First-principles data

* GeSe2 (amorphous), one N2 molecule: r2SCAN+rVV10 (remark: not checked against measurements; a learned potential made the glass; in some cells the top is approximate, as no saddle converged) median permeation barrier over 5 cells (highest point on the lowest-barrier path through the glass, relative to the free gas) 0.63 eV, ZPVE-corrected permeation energy barrier (top of the easiest percolation path through the glass, free gas taken as zero, median over 5 cells) 0.66 eV
* GeO2 (amorphous), one He atom, at one cell's bottleneck, in a ring of 8 Ge and 8 O atoms, centred 1.98 Å from the nearest atom of the undisturbed glass, closest contact He to O 2.28 Å: PBE0-D3(BJ) on r2SCAN+rVV10 geometries (remark: not checked against measurements; a learned potential made the glass) E_a for permeation (highest transition state on the easiest route through the glass vs. the free gas) 0.39 eV, energy barrier for diffusion along the easiest path through the glass (highest point minus lowest-energy site) 0.45 eV